DFT results

Compound, Case, Theory, Remark, Segregation energy from a substitutional site in bulk RuAl (negative if bound) [eV]
"RuAl (CsCl prototype), Σ5 (210)[001] symmetric tilt GB, P on Ru site", "on the Ru site under the strongest compression, 1 solute/1.19 nm²", r2SCAN meta-GGA, not checked against measurements, -0.03